Simulation summary

## interstitial hydrogen near the Al2O3/Ge(001) heterointerface, 0.2 Å into the Ge from interface 1, the upper (001) face of Ge against Al2O3, bonded to 1 O at charge +1, bonded to 1 Ge at charge -1
HISS results
remark: one site in one model; shallow levels aren't counted; its depth differs with its charge
stable charge across the gap of Ge: 1 e

## germanium monovacancy near the interface of HfO2 with the (001) face of germanium, on the Ge side, 1.8 Å from interface 1 (HfO2 on the top (001) face of Ge), site with 4 Ge nearest neighbors
r²SCAN results
remark: one site in one model; shallow levels aren't counted; the defect moves or rebonds away from this site; includes a wider rearrangement of the stack
stable charge across the gap of Ge: 2 e

## oxygen vacancy near the interface of germanium (111) with GeO2, distance to interface 1 = 3.0 Å, in a-GeO2, Ge coordination number 2
HISS results
remark: one site in one model; shallow levels aren't counted
stable charge across the gap of Ge: 0.00 e

## interstitial H near the interface of pseudomorphic Ge on Si(001), 5.8 Å on the Ge side of interface 1, coordinated by 2 Ge at charge +1 and by 1 Ge at charge -1
HSE06 results
remark: one site in one model; shallow levels aren't counted
stable charge across the gap of Ge: -1 e